First-principles data

Task: estimate the MACE-MPA-0 (machine-learned potential) result for Fe3Sn (space group Fm-3m).
Answer: shear modulus (VRH average) 50.46 GPa, E_Hill 137.1 GPa, elastic stiffness c11 191.0 GPa, elastic stiffness c12 146.0 GPa, elastic stiffness c44 85.91 GPa and isotropic Poisson ratio (VRH) 0.358

Q: What does HSE give for the (11-20) La2BiTe surface (space group R-3m) (d_slab = 4.6 Å)?
A: The work function Φ is 2.93 eV.

Task: estimate the r²SCAN result for the (11-20) surface of CoAg3Cu2 (space group P3m1) (4.1 Å film).
Answer: spin polarisation near the Fermi level -25.79 % and highest spin moment of any atom 2.144 μ_B

Q: What does r2SCAN+rVV10 give for a Cl substitutional on S (next to 1 Li) in Li2ThTl2S4 (space group C2/m) (sublattice concentration 1/16) (remark: doubtful: it includes the strain energy of another functional's geometry)?
A: The substitution energy E_sub is 0.57 eV.

Q: What does r²SCAN give for Hf3Ni2Si4 (space group C2/m)?
A: The mean density of states in a window of roughly ±0.4 eV centred on EF is 0.342 states/eV per atom.

Q: What does MACE-MPA-0+D3(BJ) (machine-learned potential) give for HfZrTiPtS8 (space group P2/m)?
A: The bulk modulus B0 is 38 GPa.

Task: estimate the r²SCAN result for Co16Ni2P9 (space group Cm) (small pair separation).
Answer: mean density of states in a window of roughly ±0.4 eV centred on EF 0.536 states/eV per atom, spin polarisation near the Fermi level -49.59 %, net magnetic moment of the simulation cell (spin only) 8.282 μ_B, highest spin moment of any atom 1.481 μ_B and pair interaction energy E_int (negative values indicate attraction) -0.153 eV

Task: estimate the HSE06+D3 result for Sb4SeTe5 (space group P2/m).
Answer: strong-absorption edge at α = 10 × 10⁴ cm⁻¹ 1.146 eV, reflectance R at λ = 589 nm 61.28 %, real refractive index (589 nm) 5.635, optical constant k at λ = 589 nm 3.767, real refractive index (193 nm) 1.006 and optical constant k at λ = 193 nm 1.438

Task: estimate the LDA result for the (11-20) CoPt3Ni3 surface (space group R3m) (d_slab = 6.6 Å).
Answer: mean density of states in a window of roughly ±0.2 eV centred on EF 1.633 states/eV per atom, spin polarisation near the Fermi level -54.09 % and highest spin moment of any atom 1.988 μ_B

Task: estimate the PET-OMat-S (machine-learned potential) result for PdNi3 (space group R-3m).
Answer: bulk modulus B0 190 GPa

Task: estimate the PET-MAD-S 1.6 (machine-learned potential) result for Hf8C4N (space group R-3m).
Answer: formation energy -1.03 eV per atom

Q: What does PBEsol+DMFT give for a N substitutional on O (next to 2 V and 1 W) in WVO4 (space group I4_1md) (12.5% N-doped)?
A: The largest screened d-shell local moment in the paramagnetic phase is 0.413 μ_B and the highest instantaneous on-site magnetic moment of the d electrons is 1.588 μ_B.

Q: What does HISS give for the (10-10) surface of ZrCu3 (space group P63/mmc) (9.7 Å film)?
A: The work function Φ is 3.69 eV.

Task: estimate the r²SCAN result for WNi14Ga (space group P4/mmm).
Answer: lattice parameter a 4.998 Å and unit cell dimension c 7.005 Å

Task: estimate the rSCAN result for Zr2CoPd3Ge3 (space group Amm2).
Answer: mean density of states in a window of roughly ±0.4 eV centred on EF 0.611 states/eV per atom

Task: estimate the AM05 result for a neutral H interstitial defect in Ca2Pt7CuP3 (space group I-4m2) (calculated in a cell of 26 atoms).
Answer: mean density of states in a window of roughly ±0.4 eV centred on EF 0.444 states/eV per atom

Task: estimate the PET-OMat-S (machine-learned potential) result for Sr3Mg2Al4 (space group C2/m).
Answer: formation energy -0.14 eV per atom

Q: What does BLYP give for Y4SiAs2Se (space group I-4m2)?
A: The mean density of states in a window of roughly ±0.4 eV centred on EF is 0.206 states/eV per atom.

Q: What does r²SCAN give for the (010) Sn2GeSi surface (space group Pm) (H-passivated thin film, t = 10.6 Å)?
A: The surface energy referenced to the bulk and molecular H2 is 0.269 J/m².

Task: estimate the GGA-PBEsol result for the (110) surface of Ta3NbMn2 (space group P4/mmm) (8.7 Å film).
Answer: mean density of states in a window of roughly ±0.2 eV centred on EF 1.070 states/eV per atom

Task: estimate the PET-OMAD-S (machine-learned potential) result for GaAl3N2P2 (space group P3m1).
Answer: shear modulus (VRH average) 49.49 GPa, E_Hill 129.2 GPa, elastic stiffness c11 162.4 GPa, elastic stiffness c12 75.80 GPa, elastic stiffness c13 74.11 GPa and elastic stiffness c33 234.7 GPa

Task: estimate the r²SCAN result for a neutral N interstitial defect in Ta3W (space group P4/mmm) (calculated in a cell of 32 atoms).
Answer: mean density of states in a window of roughly ±0.4 eV centred on EF 0.928 states/eV per atom

Task: estimate the PET-OMat-S (machine-learned potential) result for a neutral Rh vacancy (next to 3 Cu and 9 Rh) in Rh3Cu (space group P-6m2) (supercell of 36 atoms, under copper-rich conditions).
Answer: energy of formation 1.64 eV

Q: What does r²SCAN give for a neutral N vacancy in Ti6CN (space group P-31c) (48-atom cell, μi = μi(pure element))?
A: The energy of formation is 4.53 eV.